DFT results

HSE06 gives Ba3Ga2Ge4O14 (P321) an ε∞ of 3.27, a RI of 1.81, a n_max − n_min of 0.003, a below-bandgap Fresnel reflectance of 0.083 and an electronic polarizability of 33.2 Å³ per formula unit. HSE06 predicts that Gd6WO12 (R-3) has an ε∞ of 4.13, a RI of 2.03, a n_max − n_min of 0.050, a below-bandgap Fresnel reflectance of 0.116 and an electronic polarizability of 32.6 Å³ per formula unit. HSE06 gives Ca₃Ga₂N₄ (C2/c) an ε∞ of 5.32, a RI of 2.31, a n_max − n_min of 0.088, a below-bandgap Fresnel reflectance of 0.156 and an electronic polarizability of 17.3 Å³ per formula unit. HSE06 gives InS (R3m) an ε∞ of 9.57, a RI of 3.09, a n_max − n_min of 0.164, a below-bandgap Fresnel reflectance of 0.262 and an electronic polarizability of 8.55 Å³ per formula unit. r²SCAN+U and HSE06 predicts that V₂SiO₄ (Pnma) has an ε∞ of 3.54, an ionic dielectric constant of 2.69, a RI of 1.88, a n_max − n_min of 0.045, a below-bandgap Fresnel reflectance of 0.094 and an electronic polarizability of 8.48 Å³ per formula unit. HSE06 predicts that Mg2VO3(PO4) (Cm) has an ε∞ of 3.15, a RI of 1.78, a n_max − n_min of 0.074, a below-bandgap Fresnel reflectance of 0.078 and an electronic polarizability of 12.4 Å³ per formula unit. HSE06 gives Ba3Pb2(BO3)3Cl (C2221) an ε∞ of 3.43, a RI of 1.85, a n_max − n_min of 0.018, a below-bandgap Fresnel reflectance of 0.089 and an electronic polarizability of 32.1 Å³ per formula unit. HSE06 predicts that Ba₃SrRu₂O₉ (C2/c) has an ε∞ of 4.45, a RI of 2.11, a n_max − n_min of 0.095, a below-bandgap Fresnel reflectance of 0.127 and an electronic polarizability of 29.8 Å³ per formula unit. r²SCAN predicts that RhAsS (P2₁3) has an ε∞ of 16.8, an ionic dielectric constant of 3.32, a RI of 4.10, a n_max − n_min of 0.000, a below-bandgap Fresnel reflectance of 0.370 and an electronic polarizability of 9.83 Å³ per formula unit. HSE06 predicts that Ba₂BiFeO₆ (Fm-3m) has an ε∞ of 5.70, a RI of 2.39, a n_max − n_min of 0.000, a below-bandgap Fresnel reflectance of 0.168 and an electronic polarizability of 20.6 Å³ per formula unit. r²SCAN predicts that CuBSeS (Cc) has an ε∞ of 8.36, an ionic dielectric constant of 1.20, a RI of 2.89, a n_max − n_min of 0.110, a below-bandgap Fresnel reflectance of 0.236 and an electronic polarizability of 10.5 Å³ per formula unit. r²SCAN+U and HSE06 gives CrSiF₆ (P-1) an ε∞ of 2.06, an ionic dielectric constant of 2.81, a RI of 1.43, a n_max − n_min of 0.017, a below-bandgap Fresnel reflectance of 0.032 and an electronic polarizability of 5.84 Å³ per formula unit.